compound	space group	case	method	remark	surface energy [J/m²]
NiRh2Ta(100)	I4/mmm, #139	7.7 Å film	LDA (VWN)	doubtful: it includes the strain energy of another functional's geometry	2.91
zinc blende ZnPo(110)	-	15.5 Å film	DFT-PBEsol	-	0.27
Ca3Pd2Ag	P4/mmm	(110) surface, 10.0 Å film	DFT-HSE06	doubtful: it includes the strain energy of another functional's geometry	0.64
Ni2MgH3(110)	Cmce, #64	6.0 Å film	DFT-r2SCAN	-	1.13
MoNaF6(001)	Fm-3m, #225	12.6 Å film	DFT-PBEsol	-	0.08
lithium chloride(110)	F-43m, #216	3.8 Å film	SCAN+rVV10	-	0.31
ordered In0.8Ga0.2As(11-20)	R3m, #160	4.2 Å film	PET-OMAD-S (machine-learned potential)	-	0.46
RbCo2Se2	I4/mmm	(101) surface, 7.4 Å film	DFT-PBEsol	-	0.58
ordered In0.5Al0.5S(100)	I4/mcm, #140	7.8 Å film	PET-MAD-S 1.6 (machine-learned potential)	-	0.11
L21 AlCu2Ti(110)	-	8.4 Å film	DFT-HSE06	doubtful: it includes the strain energy of another functional's geometry	1.95
InTeS2	R-3m	(11-20) surface, 3.8 Å film	DFT-PBEsol	-	0.22
BiSc3Te2(100)	I4/mmm, #139	8.3 Å film	DFT-PBEsol	-	0.82
Pt3Cu	R-3m	(10-10) surface, 4.7 Å film	DFT-PBEsol	-	2.07
Au4In2Sb	R-3m	(10-11) surface, 6.2 Å film	DFT-PBEsol	-	0.63
Si2GeN4(010)	P2_1/m, #11	4.4 Å film	rSCAN	doubtful: it includes the strain energy of another functional's geometry	2.89
TlMgCsCl6(11-20)	P312, #149	13.3 Å film	r2SCAN+SOC	doubtful: it includes the strain energy of another functional's geometry	0.17